Simulation summary

formula & symmetry & case & theory & remark & result \\
\hline
Si(111) slab with H atoms on the remaining surface sites & - & band of the rock of GeH3 bonded to Si (mixed with the motion of the slab's own bonds; 2 modes per cell) at the reacting site after the step GeH4(g) → GeH3* + H* (at two neighbouring top atoms (bare Si and bare Si)), lateral cell size 1.2 nm² & rev-vdW-DF2 & the product may have lower forms; less sure, as it couples to atoms that were held & harmonic wavenumber (intensity-weighted mean) 458 cm-1 \\
CFC(O)O* on Ru(0001) & - & - & rev-vdW-DF2 & this method missed its lab check & formation energy (against H2O(g), CH4(g), HF(g) and H2(g)) 3.50 eV \\
gas-phase reaction Ge(vinyl)Cl3 → GeCl3 + vinyl & - & - & r²SCAN-D4//PBE0-D3(BJ) & not checked against measurements & bond dissociation enthalpy at 298 K 322.6 kJ/mol \\
surface reaction AlI* + H* = Al* + HI* on the Al/Sc-terminated (111) facet of Al3Sc & - & - & harmonic transition-state theory on optB88-vdW//rev-vdW-DF2 & the same calculation in rev-vdW-DF2 missed its lab check on barriers; only an estimate, as no saddle converged & log10 of the forward rate constant in s⁻¹ (200 °C, per site at unit coverages) -10.5; log10 of the forward rate constant in s⁻¹ (300 °C, per site at unit coverages) -6.4; log10 of the forward rate constant in s⁻¹ (400 °C, per site at unit coverages) -3.5; log10 of the backward rate constant in s⁻¹ (300 °C, per site at unit coverages) 6.8 \\
amorphous In-Ga-Zn oxide (In:Ga:Zn = 5:1:6) & - & O atom (bonded to 1 In, 1 Ga and 2 Zn; 3.29 Å from the defect) at an O vacancy holding one H (charge -1; as H on metal; the missing O was bonded to 1 In, 1 Ga and 2 Zn; nearest metals Zn at 1.9 Å, Ga at 1.9 Å, In at 2.2 Å, Zn at 2.3 Å and Zn at 3.4 Å) & LAK on r²SCAN geometries & such values missed their lab check; a learned potential made the glass; it may ionize in a larger cell; metals trap two of the electrons, and in HSE06 such forms are almost never as stable as charge +1; the sign means little, as η is near 1 & quadrupole coupling C_Q of ¹⁷O -2.98 MHz \\
HF-aided breaking of the Si-Cl bond of SiCl3-Cl by H2O under aqueous conditions & - & 3 added explicit waters, c(etchant) = 1 mol/L, along the associative path & PBE0-D3(BJ)/SMD//B3LYP-D4 & this method missed its lab check & Gibbs energy of the third intermediate relative to the separated reactants (adduct, 25 °C) 19.9 kJ/mol; Gibbs energy of the fourth transition state relative to the separated reactants (Si-Cl breaks, 25 °C) 23.9 kJ/mol; Gibbs energy of the product complex relative to the separated reactants (25 °C) -26.0 kJ/mol \\
interstitial B at the Σ9 (221)[1-10] symmetric tilt grain boundary in fluorite CoSi2 & - & one solute per 1.27 nm² of boundary area & RPBE & not checked against measurements & segregation energy from an interstitial site in bulk CoSi2 (negative if bound) (most stable site) -1.31 eV \\
gas-phase reaction W(OH)5 → W(OH)4 + OH & - & - & ωB97M-V//PBE0-D3(BJ) & not checked against measurements & bond dissociation enthalpy at 298 K 392.3 kJ/mol; Gibbs energy of reaction at 298 K and 1 bar 348 kJ/mol; Gibbs energy of reaction at 500 K and 1 bar 316 kJ/mol; Gibbs energy of reaction at 700 K and 1 bar 284 kJ/mol \\
polar dissociation of an isolated CO2 molecule to CO⁺ and O⁻ by electron impact & - & - & r²SCAN-D4//ωB97X-D3(BJ) & not checked against measurements & thermochemical threshold energy at 0 K 18.19 eV \\
Ir(111)/double-layer graphene coincidence interface containing Si & - & 1 solute atom/0.83 nm², supercell matching 13:16 surface cells, rotation θ = 13.9°, ε(graphene) = -0.5%, -0.5% & RPBE+D4 & the same calculation in r2SCAN missed its lab check; an idealized interface, with no sites tried inside the graphene & Rice-Wang change in the work of separation per solute atom (negative if embrittling) (solute on the Ir fracture surface) -0.04 eV \\
bare W(110) surface & - & reaction [C4H10O3P]* + Mo(CO)6 → [C4H10O3P]Mo(CO)5* + CO at a full inhibitor layer of butylphosphonic acid (bound by BuPO3H2 → PC4H10O3* + ½ H2; 5.4 per nm²), less one molecule per cell,, lateral cell area: 1.48 nm² & rev-vdW-DF2//r²SCAN+rVV10 & not checked against measurements; the reference layer relaxed to a lower form & reaction energy (from the separated reactants to the adsorbed products) 1.73 eV \\
otherwise H-covered Si(001)-2×1 & - & reaction H* + Br* → HBr(g) (recombinative desorption) at the two atoms of one dimer (Si-H and Ge-Br), 2.36 nm² cell & RPBE//r²SCAN+rVV10 & r2SCAN+rVV10 missed its lab check on barriers; the saddle may be that of another motion & activation barrier 2.23 eV; reverse barrier (from the adsorbed products) -0.01 eV; overall barrier (largest rise from any state to a later one, desorption included) 2.24 eV \\
fifth intermediate in the aqueous cleavage of the Si-N bond of Si(NH2)3-NHSi(OH)3 (a cluster model of silicon nitride) by water (helped by H3PO4) & - & 3 further explicit waters, etchant at 1 mol/L, associative path; at this point: adduct & ωB97M-V/SMD//B3LYP-D4 & - & Si-N Wiberg bond order (bond to the leaving group) 0.66; intrinsic atomic orbital charge on the central Si 1.73 e; intrinsic atomic orbital charge on the leaving N -1.21 e \\
amorphous In-Ga-Zn oxide (In:Ga:Zn = 1:3:2) & - & O atom (neighbours Ga at 1.87 Å (which has 4 O), Zn at 1.90 Å (4 O), Zn at 1.96 Å (4 O), Zn at 1.98 Å (4 O)), defect-free, quenched sample 1, 1 eV broadening, energy scale calibrated to ZnO's measured peak & LAK with a full core hole on r²SCAN geometries & such values missed their lab check; a learned potential made the glass & onset of the O K-edge absorption (where the cross-section reaches 0.25 Mb) 532.85 eV; centroid of the O K-edge absorption (over 528 to 548 eV) 539.31 eV; peak energy of the O K-edge absorption (1st of 2 peaks) 535.4 eV; peak energy of the O K-edge absorption (2nd of 2 peaks) 538.4 eV \\
a-Al2O3 (7.2 OH/nm²) & - & surface O atom (bonded to 2 Al; 4.9 Å below the adsorbate-free surface's top heavy atom) beside reacted CF2 (turned into CH2F2O (with H2O from the slab, with no bond to the surface)), surface coverage 0.90 nm⁻² & HSE06 ΔSCF on r²SCAN+rVV10 geometries & its lab check passed, but had no case like this; one small patch, and a learned potential made the glass; the surface is metastable, as it has a lower form; other products may be lower & core-level O 1s binding energy (from the vacuum level of the adsorbate-free surface, calibrated to one measured line) 534.52 eV; core-level O 1s binding-energy shift (relative to the substrate's own line) -1.47 eV \\
Hf & P63/mmc & N migration by the interstitial mechanism, in the fastest direction, nearly isotropic & r²SCAN+rVV10 + harmonic transition-state theory on rescaled r²SCAN geometries and vibrations & the same calculation in r2SCAN missed its lab check on diffusivities & log10 of the diffusivity in m²/s (100 °C) -44.7; log10 of the diffusivity in m²/s (400 °C) -27.5; log10 of the diffusivity in m²/s (800 °C) -19.5; activation energy of diffusion (Arrhenius slope at 400 °C) 2.86 eV; log10 of the diffusion prefactor D0 in m²/s (400 °C) -6.0 \\